DFT results

r2SCAN run on Ba2CdAs2 (space group Cmc21), (021) surface (remark: may be polar) finished: surface energy per unit area = 0.68 J/m²
r2SCAN run on MgTe5Zn4(10-10) surface (space group P3m1) finished: surface energy per unit area = 0.28 J/m²